Calculated properties

DFT-r2SCAN predicts that SrZn2F6 (strontium zinc fluoride) (P-31m) (under uniaxial strain of -2% in the [1-100] direction) has a lowest optical phonon at the zone centre (negative if imaginary) of 93.14 cm⁻¹, a mean electronic relative permittivity of 2.184 and a long-wavelength refractive index (mean over directions) of 1.478.

DFT-r2SCAN gives CaCd5As4 (calcium cadmium arsenide) (P-3m1) (in the unit cell of CaMg5As4) a mean distance to the nearest neighbour of 2.730 Å and a mean distance from the Cd site to its first shell of neighbours of 2.763 Å.

LAK predicts that LuNi4In (F-43m) has a calculated band gap of 0.0 eV.

MACE-MPA-0 (machine-learned potential) predicts that the Y-Pd compound YPd (Cmcm) has a lowest optical phonon at the zone centre (negative if imaginary) of 87.76 cm⁻¹.